KRbAl₂As₂O (space group P1̄, triclinic); HSE06; Rb₂Al₂As₂O–K₂Al₂As₂O mixing energy (C2/m endmembers as reference) 2.211 meV/atom
manganese selenide MnSe (space group P6₃/mmc, hexagonal), (112̄0) slab, 7.5-Å-thick slab; HSE06 (remark: not the ground state); highest spin magnetic moment among all atomic sites 4.413 μ_B
lanthanum bismuth ruthenium oxide LaBiRu₂O₆ (space group Imm2, orthorhombic), neutral O monovacancy (site 3 of 3), cell size N_atoms = 30; r2SCAN; average outward displacement of the defect's nearest neighbors -0.246 Å; largest displacement of a host atom 0.471 Å
CrSCl (space group P3m1, trigonal); LDA; highest spin magnetic moment among all atomic sites 2.713 μ_B; magnetocrystalline anisotropy energy (positive for an easy axis) 0.025 meV/atom; magnetocrystalline anisotropy constant K (K > 0 for an easy axis) 0.219 MJ/m³; local orbital moment on the most magnetic species -0.014 μ_B
Sr-Ag-Al-Sn compound Sr₂Ag₃AlSn₄ (space group C222, orthorhombic), Eu-on-Sr substitution, 1 in every 6 substituted; SOGGA; density of states within about 0.4 eV of the Fermi energy 0.490 states/eV per atom; spin polarisation near the Fermi level 46.30 %; total spin moment per cell 6.867 μ_B; highest spin magnetic moment among all atomic sites 6.573 μ_B
Pd2Au5Ag2 (space group C2/m); SOGGA; density of states within about 0.4 eV of the Fermi energy 0.326 states/eV per atom
tantalum tungsten silicide TaWSi (space group Ima2, orthorhombic), (010) slab, 6.0-Å-thick slab; r2SCAN; density of states within about 0.2 eV of the Fermi energy 0.841 states/eV per atom
Pt5Se7Te3 (space group P1); r2SCAN+rVV10; density of states within about 0.4 eV of the Fermi energy 0.278 states/eV per atom
PbCdSn2Se3S (space group Cm); CAM-B3LYP (remark: doubtful: it includes the strain energy of another functional's geometry); PbCdSn₂Se₄–PbCdSn₂S₄ mixing energy (C2/m endmembers as reference) 2.398 meV/atom
Ta-Zn-Al compound Ta₂Zn₃Al₃ (space group Pmmm, orthorhombic), In-on-Zn substitution (next to 4 Al, 4 Ta and 4 Zn), 1 in every 12 substituted; rev-vdW-DF2 (remark: doubtful: it includes the strain energy of another functional's geometry); substitution energy 1.10 eV
Sr-Ir-Cu-Ga compound SrIr₂CuGa₄ (space group R3̄m, rhombohedral), (112̄0) slab, 4.2-Å-thick slab; HSE06; work function Φ 3.09 eV
A15 V₃Ge, Cr-on-Ge substitution, 25% Cr-doped; r2SCAN; density of states within about 0.4 eV of the Fermi energy 1.023 states/eV per atom
ordered Zn₀.₂Cd₀.₈S (space group I4̄, tetragonal); PET-MAD-S 1.6 (machine-learned potential); atomic volume 24.1 Å^3/atom
Au-Ag compound AuAg₂ (space group Fddd, orthorhombic), Pd-on-Au substitution, 1 in every 8 substituted; r2SCAN; a 5.854 Å; lattice parameter b 5.852 Å; c-axis length 24.15 Å; ⟨d⟩ from the doped site to its 12 NNs 2.884 Å; volume change per atom -0.780 %
zirconium aluminum sulfide Zr₃AlS (space group Cmcm, orthorhombic), Pb-on-Zr substitution (15-fold site), 1 in every 18 substituted; vdW-DF-cx (remark: doubtful: it includes the strain energy of another functional's geometry); substitution energy 2.17 eV
cesium thorium chloride Cs₂ThCl₆ (space group Fm3̄m, cubic), Ba-on-Cs substitution, 1 in every 8 substituted; PBEsol; total spin moment per cell 1 μ_B; highest spin magnetic moment among all atomic sites 0.139 μ_B
Pt-Pd compound Pt₂Pd₅ (space group C2/m, monoclinic), (001) slab, 18.2-Å-thick slab; r2SCAN; surface energy γ 1.83 J/m2
Pd-Al compound Pd₅Al₃ (space group P6₃/mcm, hexagonal), neutral Pd monovacancy (15-fold site), cell size N_atoms = 32; r2SCAN; density of states within about 0.4 eV of the Fermi energy 0.321 states/eV per atom
rubidium scandium indium chloride Rb₂ScInCl₆ (space group R3̄, rhombohedral), neutral Rb monovacancy, cell size N_atoms = 30; WC; calculated largest energy gap near the Fermi level 2.163 eV; calculated highest occupied to lowest unoccupied eigenvalue gap 0.145 eV
ScZr7 (space group Immm), (010) surface, 9.8 Å film; r2SCAN+SOC; density of states within about 0.2 eV of the Fermi energy 1.143 states/eV per atom
Mg₂SnSiP₄ (space group I4̄, tetragonal), Bi-on-Sn substitution, 1 in every 8 substituted; HSE06; a 5.801 Å; c-axis length 10.92 Å; ⟨d⟩ from the doped site to its 4 NNs 2.673 Å; volume change per atom 0.700 %
indium nickel selenide In₇NiSe₈ (space group Cm, monoclinic), widely separated impurity pair; r2SCAN+rVV10 (remark: doubtful: the moment doesn't fit the electron count, so bands are partly filled on this k-mesh); total spin moment per cell 2.133 μ_B; highest spin magnetic moment among all atomic sites 0.952 μ_B
V4WRu (space group P4/mmm), (110) surface, 8.4 Å film; HSE06 (remark: doubtful: it includes the strain energy of another functional's geometry); surface energy γ 3.21 J/m2
scandium gallium aluminum nitride Sc₂GaAl₂N₅ (space group R3̄m, rhombohedral), Ge-on-Ga substitution, 1 in every 4 substituted; PBEsol; substitution energy 1.34 eV
Ta2NbIn2S6 (space group C2), Cl substituting for S, 1 in 18; HSE06; density of states within about 0.4 eV of the Fermi energy 0.168 states/eV per atom
manganese zinc tin selenide MnZnSnSe₄ (space group Imma, orthorhombic), Li-on-Zn substitution, 1 in every 4 substituted; r2SCAN; density of states within about 0.4 eV of the Fermi energy 0.231 states/eV per atom; spin polarisation near the Fermi level 65.55 %; total spin moment per cell 18.46 μ_B; highest spin magnetic moment among all atomic sites 4.378 μ_B
La2PdAgGe2 (space group P-6m2); SevenNet-l3i5 (machine-learned potential); E_f -0.80 eV per atom
calcium manganese nitride Ca₃MnN₃ (space group Cmcm, orthorhombic), neutral N monovacancy (6-fold site), cell size N_atoms = 56; HSE06; calculated largest energy gap near the Fermi level 0.376 eV; calculated highest occupied to lowest unoccupied eigenvalue gap 0.376 eV; highest spin magnetic moment among all atomic sites 2.457 μ_B
YScCu2Te4 (space group P2/m); HSE06; calculated largest energy gap near the Fermi level 0.822 eV; calculated highest occupied to lowest unoccupied eigenvalue gap 0.822 eV
rubidium palladium hydride Rb₂PdH₂ (space group I4/mmm, tetragonal); N12; atomic volume 23.8 Å^3/atom
Ag₂GeSbS₄ (space group Pmn2₁, orthorhombic); r2SCAN; density of states within about 0.4 eV of the Fermi energy 0.113 states/eV per atom
bismuth arsenide BiAs₃ (space group R3̄m, rhombohedral), neutral Bi monovacancy, cell size N_atoms = 32; PBEsol; density of states within about 0.4 eV of the Fermi energy 0.299 states/eV per atom